Al3As2Sb [I-4m2, no. 119], neutral vacancy on the Sb sublattice, 30-atom cell, from the pure elements by PBEsol => formation enthalpy 2.5 eV
Ga2NAs [P3m1, no. 156], (11-20) surface, 7.3 Å film by RPBE => E_vac − E_VBM 4.9 eV
scandium aluminate [R3c, no. 161], Ge-on-Al substitution, 1 in 8 by LDA (remark: doubtful: it includes the strain energy of another functional's geometry) => substitutional energy 6.2 eV
ordered Al0.75In0.25P0.5As0.5 [Fmm2, no. 42] by PBEsol => mean atomic volume 23 Å3/atom
BiSbI6 [R3], sheet, 2 layers by HSE06@PBE => calculated band gap 2.8 eV
CoB [Pnma] by r2SCAN => D(E) averaged from about 0.4 eV below to about 0.4 eV above E_F 0.276 states/eV per atom
GaIn2PAs2 [Imm2, no. 44] by r2SCAN+D3(BJ) => calculated width of the largest electronic gap close to E_F 0.512 eV, calculated energy separation between the highest filled and lowest empty states 0.512 eV
cubic tin dioxide [Pa-3, no. 205] by PBE => calculated minimum direct band gap 0.623 eV [observed: SnO2 (tetragonal, P42/mnm): band gap 3.6 eV]
zinc-blende Si0.5Ge0.5, (110) surface, 9.8 Å film, hydrogen-capped by PW91 => E_vac − E_VBM 4.6 eV
Cu2Th [P6/mmm, no. 191], neutral Ar interstitial, 36-atom cell by PBEsol => D(E) averaged from about 0.4 eV below to about 0.4 eV above E_F 0.699 states/eV per atom
δ-Ni2Al3 [P-3m1], (10-10) surface, 3.5 Å film by PBEsol => D(E) averaged from about 0.2 eV below to about 0.2 eV above E_F 0.695 states/eV per atom
aluminum nitride, (11-20) slab, about 8 Å thick, with In for the outermost Al by PBE0@PBE => calculated minimum direct band gap 2.681 eV